Computed values

At the DFT (r2SCAN) level, ZnCu3O4 in Pm-3n shows a density of states N(E) averaged over approximately E_F ± 0.4 eV of 0.389 states/eV per atom.
According to vdW-DF-C09, AgCo2S4 in Fd-3m, No. 227 has a density of states N(E) averaged over approximately E_F ± 0.4 eV of 0.575 states/eV per atom.
At the hybrid DFT (HSE06) level, CrAu3 in Pm-3m (spins 120° spiral) shows a density of states N(E) averaged over approximately E_F ± 0.4 eV of 0.264 states/eV per atom, a maximum local spin moment of 3.999 Bohr magnetons and an energy relative to the ferromagnetically initialized state of 62.40 meV per Cr atom.
According to hybrid DFT (HSE06), Hf2Pd12ScTi in I4/mmm, No. 139 (-1.5% uniaxial strain parallel to [100]) has a density of states N(E) averaged over approximately E_F ± 0.4 eV of 0.088 states/eV per atom.
At the DFT-PBEsol level, AlCrRh4Ga2 in P4/mmm (at 6 GPa) shows a density of states N(E) averaged over approximately E_F ± 0.4 eV of 0.542 states/eV per atom and a maximum local spin moment of 2.666 Bohr magnetons.
At the DFT (r2SCAN) level, AgNi2Pt2Ru3 in Amm2, No. 38 (remark: doubtful: the average over energy may be far from the value at the Fermi level itself, and can even change the other way) shows a density of states N(E) averaged over approximately E_F ± 0.4 eV of 1.336 states/eV per atom.
At the DFT (r2SCAN) level, FeIr3 in Pm-3m, No. 221 (under uniaxial strain of +2.25% in the [110] direction, other dimensions fixed) shows a density of states N(E) averaged over approximately E_F ± 0.4 eV of 0.925 states/eV per atom and a maximum local spin moment of 3.156 Bohr magnetons.
According to DFT (r2SCAN), N8Y5Zr3 in R-3m, No. 166 has a density of states N(E) averaged over approximately E_F ± 0.4 eV of 0.210 states/eV per atom.
At the HISS level, AuBa6Ni in P-31c, No. 163 (under +1.5% shear between [1-100] and [0001]) shows a density of states N(E) averaged over approximately E_F ± 0.4 eV of 0.761 states/eV per atom.
At the DFT (r2SCAN) level, LaCoGe in P4/nmm (no spin) shows a density of states N(E) averaged over approximately E_F ± 0.4 eV of 0.806 states/eV per atom and an energy difference ΔE relative to the calculation started from ferromagnetic (FM) order of 131.9 meV per Co atom.
According to HSE12, AgIr2Cu21 in P2/m has a density of states N(E) averaged over approximately E_F ± 0.4 eV of 0.276 states/eV per atom.
At the DFT-PBEsol level, TcPdO4 in P21/c (on the lattice of MnPdO4) (remark: doubtful: a missing or small moment may come from starting with too little spin, or none) shows a density of states N(E) averaged over approximately E_F ± 0.4 eV of 0.438 states/eV per atom.
At the r2SCAN+SOC level, Ag8CuBi3 in P3m1 (remark: doubtful) shows a density of states N(E) averaged over approximately E_F ± 0.4 eV of 0.349 states/eV per atom.
According to r2SCAN+SOC, CoGe2Ir2PtSi6 in Pm, No. 6 ((001) plane strained biaxially by -1%) has a density of states N(E) averaged over approximately E_F ± 0.4 eV of 0.269 states/eV per atom, an elastic strain energy of 1.451 meV/atom and a direction-averaged in-plane stress σ_ip (positive for tension) of -1.411 GPa.
At the SCAN level, TaNbAu8Ag2 in P4/mmm shows a density of states N(E) averaged over approximately E_F ± 0.4 eV of 0.435 states/eV per atom.
At the DFT (r2SCAN) level, Al4Co5CuTiW in Pmmm, No. 47 shows a density of states N(E) averaged over approximately E_F ± 0.4 eV of 0.421 states/eV per atom, a spin polarisation near the Fermi level of 29.15 % and a maximum local spin moment of 0.970 Bohr magnetons.